[HSE12s] Ag3O4P in #215: calculated VBM–CBM gap = 1.70 eV
[r2SCAN] CuFe2Zr2 in #15: calculated VBM–CBM gap = 0.00 eV
[PBEsol] CoK2Pd2S4 in #69, treated as non-magnetic: calculated VBM–CBM gap = 0.00 eV
[HSEsol] wurtzite AlN in #186, strained +1.5% in shear between [1-100] and [11-20]: calculated VBM–CBM gap = 5.57 eV [experimental value: unstrained AlN (adamantine, P63mc): band gap = 6.2 eV (300 K)]
[HSE12s] Fe13Ge3 in #221: calculated VBM–CBM gap = 0.00 eV
[GW (G₀W₀@HSE06)] GeH4 in #19: calculated VBM–CBM gap = 9.45 eV
[r2SCAN] Ag2MnGaSe4 in Ama2: calculated VBM–CBM gap = 0.00 eV
[GFN1-xTB (tight binding)] ordered AgBr0.5I0.5, 2D sheet: calculated VBM–CBM gap = 2.94 eV
[revM11] Cs2NaO4Sb in #82, P = 0.5 GPa: calculated VBM–CBM gap = 9.78 eV
[PBEsol] ordered PbSe0.5Te0.5, 2D sheet: calculated VBM–CBM gap = 0.93 eV
[PBEsol+SOC] RhTaW2 in #225: calculated VBM–CBM gap = 0.00 eV
[HSE06+D3] HgIInTe in #156, -1.6% biaxial strain parallel to (0001): calculated VBM–CBM gap = 1.71 eV
[LDA] Co5MoTaW in #8: calculated VBM–CBM gap = 0.00 eV
[B3PW91] Cs2TeO2F4 in I4/mmm: calculated VBM–CBM gap = 5.62 eV
[HSE06] La2O6PdZn in #148: calculated VBM–CBM gap = 3.15 eV
[LDA] ordered Sc2Cd0.5Zn0.5Cu in #166: calculated VBM–CBM gap = 0.00 eV
[r²SCAN+rVV10] ordered Ga0.5In1.5NSb in #6: calculated VBM–CBM gap = 0.00 eV
[HSEsol] ordered CrGaSe0.5S2.5 in #8, spins antiparallel between neighbouring (001) planes: calculated VBM–CBM gap = 2.02 eV
[PBEsol] LuAu2 in P6/mmm, +3.6% uniaxial strain along [0001], other dimensions held: calculated VBM–CBM gap = 0.00 eV
[rVV10] CS2 in #136, P = 2 GPa: calculated VBM–CBM gap = 2.08 eV
[PBEsol] ordered In1.5Al1.5As2Bi in #8: calculated VBM–CBM gap = 0.00 eV
[SCAN0] Mg2O3Sr in #71: calculated VBM–CBM gap = 6.11 eV
[PBEsol] Al5As5InP in #156: calculated VBM–CBM gap = 0.99 eV
[PBEsol] Fe2PdMn6 in C2/m, +1.6% biaxial strain in the (001) plane (remark: not the ground state; doubtful): calculated VBM–CBM gap = 0.00 eV